Simulation summary

When an Au contact to AlGaAs₂ (110) is calculated with r2SCAN meta-GGA, the interfacial energy γ is 0.60 J m-2.
We ran r2SCAN meta-GGA on a RhSn contact to GaP (100) and found that its interfacial energy γ is 0.90 J m-2.
When a Rh₂Si contact to Si (110), with Y segregated at the interface is calculated with r2SCAN meta-GGA, the interfacial energy γ is -0.47 J m-2.
When PtSb on AlN(000-1) is calculated with r2SCAN meta-GGA, the interfacial energy γ is 2.09 J m-2.
We ran r2SCAN meta-GGA on YAu on Cd2SeTe(001) and found that its interfacial energy γ is -0.91 J m-2.
We ran r2SCAN meta-GGA on an Y₃Si₅ contact to 4H-SiC (0001) and found that its interfacial energy γ is 1.70 J m-2.
We ran r2SCAN meta-GGA on a CrSi contact to InGaP₂ (001) and found that its interfacial energy γ is 1.53 J m-2.
We ran r2SCAN meta-GGA on a VPd₃ contact to ZnO (0001) and found that its interfacial energy γ is 0.78 J m-2.
We ran r2SCAN meta-GGA on Ti2AlN on ZnS(001) and found that its interfacial energy γ is -1.02 J m-2.
We ran r2SCAN meta-GGA on a PtBi₂ contact to AlN (0001̄) and found that its interfacial energy γ is 2.28 J m-2.
When an AuZn contact to SiGe (110) is calculated with r2SCAN meta-GGA, the interfacial energy γ is 0.72 J m-2.
When a C₄₉-TiSi₂ contact to CdSe (101̄0) is calculated with r2SCAN meta-GGA, the interfacial energy γ is 0.55 J m-2.
We ran r2SCAN meta-GGA on HfGe on Ge(110) and found that its interfacial energy γ is 1.13 J m-2.
When TaTe2 on c-BN(110) is calculated with r2SCAN meta-GGA, the interfacial energy γ is 3.34 J m-2.
We ran r2SCAN meta-GGA on a La contact to AlGaSb₂ (001) and found that its interfacial energy γ is -3.13 J m-2.
When a Na contact to Ge (100) is calculated with r2SCAN meta-GGA, the interfacial energy γ is -0.10 J m-2.
We ran r2SCAN meta-GGA on a Cr₃Si contact to Si (110), with O segregated at the interface and found that its interfacial energy γ is 0.25 J m-2.
We ran r2SCAN meta-GGA on a NbC contact to GaP (100) and found that its interfacial energy γ is 0.55 J m-2.
When a LaPd₅ contact to 4H-SiC (0001) is calculated with r2SCAN meta-GGA, the interfacial energy γ is 0.89 J m-2.
When Ta on AlGaN2(000-1) is calculated with r2SCAN meta-GGA, the interfacial energy γ is -0.07 J m-2.
We ran r2SCAN meta-GGA on a TiPdGe contact to 4H-SiC (0001̄) and found that its interfacial energy γ is 1.23 J m-2.
When YB2 on Si(001) is calculated with r2SCAN meta-GGA, the interfacial energy γ is 0.98 J m-2.
We ran r2SCAN meta-GGA on a NiSi contact to Si (110), with C segregated at the interface and found that its interfacial energy γ is 1.39 J m-2.
We ran r2SCAN meta-GGA on Sb on GaN(0001) and found that its interfacial energy γ is 1.26 J m-2.